First-principles data

Ba4Ru3O10 (barium ruthenium oxide) (space group Cmce, no. 64), substitutional indium impurity at the ruthenium site (In_Ru) (site 1 of 2), 1/6 substitution by r²SCAN → electronic density of states near the Fermi level (within about 0.4 eV) 0.242 states/eV per atom, spin polarisation near the Fermi level -65.66 %, M_tot per cell 9 μ_B, highest spin magnetic moment among all atomic sites 1.452 μ_B
Zr3TiN4 (zirconium titanium nitride) (space group C2/m, no. 12), substitutional oxygen impurity at the nitrogen site (O_N) (next to 2 Ti and 4 Zr), 12.5% O substitution by HSE06 → electronic density of states near the Fermi level (within about 0.4 eV) 0.281 states/eV per atom
Ca-Pd-Al compound Ca2PdAl3 (space group P63/mmc, no. 194) by HSE06 → electronic density of states near the Fermi level (within about 0.4 eV) 0.318 states/eV per atom
MgPd4Sb (space group C2/m), neutral Pd-on-Mg antisite, 36-atom cell by PBEsol → electronic density of states near the Fermi level (within about 0.4 eV) 0.426 states/eV per atom
V-Cr compound V3Cr5 (space group Im-3m, no. 229), substitutional cobalt impurity at the chromium site (Co_Cr) (next to 8 Cr), 1/20 substitution by LDA → electronic density of states near the Fermi level (within about 0.4 eV) 0.806 states/eV per atom
Sr-Mg-Au compound SrMg6Au4 (space group P-6m2, no. 187), neutral gold vacancy (V_Au) (9-fold site), 33-atom host supercell by rev-vdW-DF2 → electronic density of states near the Fermi level (within about 0.4 eV) 0.429 states/eV per atom
Ta-Nb-Al compound TaNb3Al12 (space group P2/m, no. 10), neutral niobium-on-aluminum antisite defect (Nb_Al) (site 6 of 6), 32-atom host supercell by BEEF-vdW → electronic density of states near the Fermi level (within about 0.4 eV) 0.259 states/eV per atom
Si8C7Ge (space group Pmm2, no. 25), neutral silicon vacancy (V_Si) (site 4 of 6), 32-atom host supercell by SCAN+rVV10 → electronic density of states near the Fermi level (within about 0.4 eV) 0.135 states/eV per atom
Li2NiCuO4 (lithium nickel copper oxide) (space group P2/m, no. 10), substitutional silver impurity at the nickel site (Ag_Ni), 1/4 substitution by BLYP → electronic density of states near the Fermi level (within about 0.4 eV) 0.236 states/eV per atom
Hf3Zr3IrSb2 (hafnium zirconium iridium antimonide) (space group P31m, no. 157), substitutional molybdenum impurity at the zirconium site (Mo_Zr), 1/9 substitution by HISS → electronic density of states near the Fermi level (within about 0.4 eV) 0.428 states/eV per atom
Ti-Ru-Al compound Ti3Ru8Al5 (space group I4mm, no. 107), neutral ruthenium vacancy (V_Ru) (site 1 of 4), 32-atom host supercell by HSE06 → electronic density of states near the Fermi level (within about 0.4 eV) 0.415 states/eV per atom
FePt6Ni5 (space group Cmmm), neutral Pt vacancy (next to 1 Fe, 7 Ni and 4 Pt), 36-atom cell by r²SCAN+rVV10 → electronic density of states near the Fermi level (within about 0.4 eV) 0.819 states/eV per atom, spin polarisation near the Fermi level -53.58 %, M_tot per cell 30.14 μ_B, highest spin magnetic moment among all atomic sites 3.465 μ_B
Ta-Au compound TaAu4 (space group C2/m, no. 12) by AM05 → electronic density of states near the Fermi level (within about 0.4 eV) 0.654 states/eV per atom
Ba-Pd-Cu compound Ba4Pd3Cu (space group Pmm2, no. 25) by PBEsol → electronic density of states near the Fermi level (within about 0.4 eV) 0.498 states/eV per atom
tetragonal SrCuO2 by LAK → electronic density of states near the Fermi level (within about 0.4 eV) 0.191 states/eV per atom
WSn3S4Se4 (space group Cm, no. 8), neutral selenium vacancy (V_Se) (site 3 of 3), 24-atom host supercell by r²SCAN-L → electronic density of states near the Fermi level (within about 0.4 eV) 0.389 states/eV per atom